| Formula | Symmetry | Theory | Result |
|---|---|---|---|
| tetragonal NbCu2Zn | P4/mmm | r²SCAN | mean Bader charge (Nb) 0.68 e; mean Bader charge (Cu) -0.41 e; mean Bader charge (Zn) 0.14 e |
| tetragonal Mg2Ga2Sn | P4/mbm | r²SCAN | mean Bader charge (Mg) 1.53 e; mean Bader charge (Ga) -1.28 e; mean Bader charge (Sn) -0.51 e |
| orthorhombic ZrGeTeSe3 | Cmc21 | r²SCAN+rVV10 | mean Bader charge (Zr) 1.83 e; mean Bader charge (Ge) 0.45 e; mean Bader charge (Te) -0.65 e; mean Bader charge (Se) -0.54 e |
| monoclinic SrFe2(SeO3)4 | P2/m | r²SCAN+U | mean Bader charge (Sr) 1.72 e; mean Bader charge (Fe) 2.00 e; mean Bader charge (Se) 2.09 e; mean Bader charge (O) -1.17 e |
| triclinic TiBr3 | P-1 | r²SCAN+U+rVV10 | mean Bader charge (Ti) 1.80 e; mean Bader charge (Br) -0.60 e |
| ScAgGa | C2/m | r²SCAN | mean Bader charge (Sc) 1.58 e; mean Bader charge (Ag) -0.99 e; mean Bader charge (Ga) -0.59 e |
| monoclinic MnIn2Br6Cl2 | C2/m | r²SCAN+U+rVV10 | mean Bader charge (Mn) 1.39 e; mean Bader charge (In) 1.50 e; mean Bader charge (Br) -0.52 e; mean Bader charge (Cl) -0.64 e |
| orthorhombic Ti2AuO | Cmcm | r²SCAN | mean Bader charge (Ti) 1.34 e; mean Bader charge (Au) -1.17 e; mean Bader charge (O) -1.52 e |
| trigonal SrPtV2O8 | P-3m1 | r²SCAN | mean Bader charge (Sr) 1.71 e; mean Bader charge (Pt) 1.87 e; mean Bader charge (V) 2.26 e; mean Bader charge (O) -1.01 e |
| monoclinic Ba2Cu2SbO6 | C2/m | r²SCAN+U | mean Bader charge (Ba) 1.58 e; mean Bader charge (Cu) 0.82 e; mean Bader charge (Sb) 3.01 e; mean Bader charge (O) -1.30 e |
| monoclinic In3CrO6 | P21/c | r²SCAN+U | mean Bader charge (In) 1.94 e; mean Bader charge (Cr) 1.89 e; mean Bader charge (O) -1.29 e |
| tetragonal Y2Ni4Ga3Ge | P-4m2 | r²SCAN | mean Bader charge (Y) 1.75 e; mean Bader charge (Ni) -0.66 e; mean Bader charge (Ga) -0.17 e; mean Bader charge (Ge) -0.37 e |
| RbAgMoBr6 | C2/c | r²SCAN+U+rVV10 | mean Bader charge (Rb) 0.87 e; mean Bader charge (Ag) 0.68 e; mean Bader charge (Mo) 1.57 e; mean Bader charge (Br) -0.52 e |
| Y2CoCu3Ga4 | P-4m2 | r²SCAN | mean Bader charge (Y) 1.74 e; mean Bader charge (Co) -0.39 e; mean Bader charge (Cu) -0.65 e; mean Bader charge (Ga) -0.29 e |
| tetragonal Ra2MnPaO6 | I4/mmm | r²SCAN+U | mean Bader charge (Ra) 1.62 e; mean Bader charge (Mn) 1.82 e; mean Bader charge (Pa) 2.84 e; mean Bader charge (O) -1.32 e |
| orthorhombic ZnSb | Pbca | r²SCAN+rVV10 | mean Bader charge (Zn) 0.30 e; mean Bader charge (Sb) -0.30 e |
| BaAg2SiTe3Se | P1 | r²SCAN+rVV10 | mean Bader charge (Ag) 0.18 e; mean Bader charge (Ba) 1.45 e; mean Bader charge (Si) 1.27 e; mean Bader charge (Te) -0.67 e; mean Bader charge (Se) -1.08 e |
| hexagonal Hf4InGeC2 | P-6m2 | r²SCAN | mean Bader charge (Hf) 1.66 e; mean Bader charge (In) -0.94 e; mean Bader charge (Ge) -1.16 e; mean Bader charge (C) -2.28 e |
| Sr2YNbO6 | Fm-3m | r²SCAN | mean Bader charge (Sr) 1.66 e; mean Bader charge (Y) 2.20 e; mean Bader charge (Nb) 2.89 e; mean Bader charge (O) -1.40 e |
| YScAuZn | F-43m | r²SCAN | mean Bader charge (Y) 1.66 e; mean Bader charge (Sc) 1.55 e; mean Bader charge (Au) -2.12 e; mean Bader charge (Zn) -1.08 e |
| CaSc3Pd8 | R3m | r²SCAN | mean Bader charge (Ca) 1.35 e; mean Bader charge (Sc) 1.60 e; mean Bader charge (Pd) -0.77 e |
| Y6IrZn5 | Cmmm | r²SCAN | mean Bader charge (Y) 1.52 e; mean Bader charge (Ir) -2.55 e; mean Bader charge (Zn) -1.32 e |
| Pa2O4F | R-3m | r²SCAN | mean Bader charge (Pa) 2.90 e; mean Bader charge (O) -1.26 e; mean Bader charge (F) -0.76 e |
| KAg2IrBr8 | P-1 | r²SCAN+rVV10 | mean Bader charge (K) 0.83 e; mean Bader charge (Ag) 0.60 e; mean Bader charge (Ir) 0.73 e; mean Bader charge (Br) -0.35 e |
| hexagonal Ba3MgGa3 | P63/mmc | r²SCAN | mean Bader charge (Ba) 1.08 e; mean Bader charge (Mg) 0.18 e; mean Bader charge (Ga) -1.14 e |
| CsAg3S2 | C2/m | r²SCAN | mean Bader charge (Cs) 0.80 e; mean Bader charge (Ag) 0.31 e; mean Bader charge (S) -0.87 e |
| monoclinic Pa3Cu2Si4 | C2/m | r²SCAN | mean Bader charge (Pa) 1.57 e; mean Bader charge (Cu) -0.83 e; mean Bader charge (Si) -0.76 e |
| triclinic C17H13BF4N2O3 | P-1 | r²SCAN+rVV10 | mean Bader charge (C) 0.33 e; mean Bader charge (H) 0.11 e; mean Bader charge (B) 2.52 e; mean Bader charge (O) -1.18 e; mean Bader charge (N) -1.26 e; mean Bader charge (F) -0.87 e |
| orthorhombic IrInGa | Pnma | r²SCAN | mean Bader charge (Ir) -1.29 e; mean Bader charge (In) 0.73 e; mean Bader charge (Ga) 0.56 e |
| rhombohedral ZnHfF6 | R-3 | r²SCAN | mean Bader charge (Zn) 1.57 e; mean Bader charge (Hf) 2.94 e; mean Bader charge (F) -0.75 e |
| triclinic Ta2V4W5 | P-1 | r²SCAN | mean Bader charge (Ta) 0.23 e; mean Bader charge (V) 0.58 e; mean Bader charge (W) -0.55 e |
| orthorhombic Sc2NiIrIn4 | Amm2 | r²SCAN | mean Bader charge (Sc) 1.56 e; mean Bader charge (Ni) -0.99 e; mean Bader charge (Ir) -1.80 e; mean Bader charge (In) -0.08 e |